{"compound": "LiGaAs₄", "space_group": "F222", "method": "r²SCAN+rVV10", "density [g/cm³]": 4.72, "energy above competing phases [meV/atom]": 34, "cohesive energy [eV/atom]": 3.12}
{"compound": "Be₂Ta₃N₄", "space_group": "P6₃/mmc", "method": "r²SCAN", "net moment [μB/atom]": 0.00}
{"compound": "Ni2Be3Si", "space_group": "R-3m", "method": "PBEsol", "phonon-limited resistivity at 300 K along the best direction [μΩ cm]": 9.99, "ratio of the highest to the lowest resistivity by direction": 1.77, "phonon-limited resistivity at 77 K by Ziman's formula [μΩ cm]": 0.99, "rise of the phonon-limited resistivity with temperature at 300 K [% per K]": 0.441, "Drude lifetime of the electrons at 300 K [fs]": 13.7, "plasma energy in PBEsol [eV]": 5.53}
{"compound": "MgAl₂Te₄", "space_group": "P4̄2m", "system": "wavelength: 430, thickness: 400, diameter: 20, bias: 0.8, gap: HSE06, bands: semilocal", "method": "HSE06, with r²SCAN's spin-orbit correction", "calculated band gap in the photodiode [eV]": 2.16}
{"compound": "LiTiO2", "space_group": "Pmmn", "method": "r²SCAN, from the optical spectrum", "plasma energy of the free electrons [eV]": 1.60}
{"compound": "BaCu14O8", "space_group": "Pban", "method": "r²SCAN+U", "volume [Å³/atom]": 14.3}
{"compound": "BaAl₂Si₂", "space_group": "I4/mmm", "method": "PBEsol", "density [g/cm³]": 3.86, "energy above competing phases [meV/atom]": -67, "states at Fermi level [per eV per atom]": 0.23}
{"compound": "Ta₃Re₂B₂", "space_group": "Cmmm", "method": "a learned potential, harmonic, on a structure that the potential relaxed and DFT didn't", "lowest optical phonon at Γ (negative if imaginary) by a learned potential [cm⁻¹]": 112, "highest phonon at Γ without the LO shift by a learned potential [cm⁻¹]": 643, "lowest phonon among the waves that double the cell (negative if imaginary) by a learned potential [cm⁻¹]": 61, "most imaginary phonon (negative, or 0 if there is none) by a learned potential [cm⁻¹]": 0, "top of the phonon spectrum by a learned potential [cm⁻¹]": 687, "mean phonon frequency by a learned potential [cm⁻¹]": 286}
{"compound": "SrGe₂O₅", "space_group": "P1̄", "system": "wavelength: 193, thickness: 2000, diameter: 80, bias: 5, gap: HSE06, bands: semilocal", "method": "HSE06, with r²SCAN's spin-orbit correction", "calculated band gap in the photodiode [eV]": 4.34}
{"compound": "CoSc(BO₃)₂", "space_group": "R3̄", "system": "(21̄1̄6)-oriented surface, ISPIN = 1", "method": "r²SCAN", "surface energy [J/m2]": 1.37}
{"compound": "Hg9Al2Ge4F24", "space_group": "P-3", "system": "(0001) surface", "method": "r²SCAN+D4", "surface energy [J/m2]": 0.28}
{"compound": "AgCdBS3", "space_group": "Cc", "method": "r²SCAN+rVV10", "calculated least direct gap [eV]": 1.96}
{"compound": "Sr₂Re₂O₉", "space_group": "P4/nmm", "method": "PBEsol", "volume [Å³/atom]": 14.9}
{"compound": "Ta₃AlC₂", "space_group": "R3m", "method": "r²SCAN", "bulk modulus [GPa]": 237}
{"compound": "(Se₄S₂)(Se₆)₂", "space_group": "P1̄", "method": "r²SCAN", "net moment [μB/atom]": 0.00}
{"compound": "LaOsGe3", "space_group": "I4mm", "system": "(112) surface", "method": "r²SCAN+rVV10", "surface energy [J/m2]": 1.49}
{"compound": "CoAl3O6", "space_group": "R3", "system": "temperature: 300, grain: 20, mass of: Co, mass: 27.0", "method": "Boltzmann equation in r²SCAN+U, with Co's mass set to 27", "share of the lattice thermal conductivity that is tunnelling between modes at 300 K by the Boltzmann equation in r2SCAN+U, with one element's mass changed [%]": 1.00, "share of the heat-carrying phonons' scattering that is by four-phonon collisions at 300 K by the Boltzmann equation in r2SCAN+U, with one element's mass changed [%]": 2.0, "free path beyond which half of the heat is carried at 300 K by the Boltzmann equation in r2SCAN+U, with one element's mass changed [nm]": 62.4, "lattice thermal conductivity along a at 300 K by the Boltzmann equation in r2SCAN+U, with one element's mass changed [W/(m K)]": 36.72, "lattice thermal conductivity along b at 300 K by the Boltzmann equation in r2SCAN+U, with one element's mass changed [W/(m K)]": 36.72, "lattice thermal conductivity along c at 300 K by the Boltzmann equation in r2SCAN+U, with one element's mass changed [W/(m K)]": 39.40}
{"compound": "La₃MgSb₅", "space_group": "P6₃/mcm", "system": "(112̄2)-oriented surface", "method": "r²SCAN", "surface energy [J/m2]": 0.59}
{"compound": "Ge3SiS8", "space_group": "P-4", "method": "HSE06 with spin-orbit coupling where it matters, at 300 K", "density-of-states mass of the holes in HSE06 [mₑ]": 1.51}
{"compound": "PdHgAs", "space_group": "I4/mmm", "method": "PBEsol", "bulk modulus [GPa]": 95}
{"compound": "Zr₃B₄N", "space_group": "R3̄m", "method": "PBEsol", "energy of formation [eV/atom]": -1.26}
{"compound": "Ni₄Be₅Si₂", "space_group": "P3̄m1", "method": "PBEsol", "energy of formation [eV/atom]": -0.43}
{"compound": "Hf2TiSnC2", "space_group": "P63/mmc", "method": "r²SCAN, with independent particles", "film's extinction coefficient k at 248 nm": 2.44, "film's refractive index n at 248 nm": 2.33}
{"compound": "ZnGa₃Al₂As₆", "space_group": "P31m", "system": "(101̄1)-oriented surface", "method": "r²SCAN", "surface energy [J/m2]": 0.86}
{"compound": "InGaAsP", "space_group": "I2₁2₁2₁", "system": "(102)-oriented surface", "method": "r²SCAN", "ionization energy [eV]": 5.29}
{"compound": "FeRh₁₅O₂₄", "space_group": "P1", "method": "r²SCAN+U", "density [g/cm³]": 8.12, "energy above competing phases [meV/atom]": 10}
{"compound": "Cu₂ZnGeTe₄", "space_group": "Pc", "system": "temperature: 600, bands: hse06, carriers: holes, doping: 19", "method": "phonons at Γ and the response to a field (r²SCAN+rVV10)", "static permittivity, as AMSET was given it": 14.4, "polar phonon's effective energy [meV]": 22}
{"compound": "HgP₂", "space_group": "Pna2₁", "method": "r²SCAN+rVV10", "density [g/cm³]": 6.40, "energy above competing phases [meV/atom]": 3, "cohesive energy [eV/atom]": 2.61}
{"compound": "HgZn₂Sb₃", "space_group": "P2₁/c", "method": "r²SCAN", "bulk modulus [GPa]": 48}
{"compound": "(NF₃)(CF₄)", "space_group": "P2₁/m", "method": "r²SCAN+rVV10", "density [g/cm³]": 2.27, "energy above competing phases [meV/atom]": 5, "cohesive energy [eV/atom]": 3.42}
{"compound": "Pt₂GaSbS₂", "space_group": "P2₁", "method": "HSE06", "net moment [μB/atom]": 0.00}
{"compound": "spinel nickel germanate", "system": "(100)-oriented surface", "method": "r²SCAN+U", "remark": "may be polar", "surface energy [J/m2]": 1.70}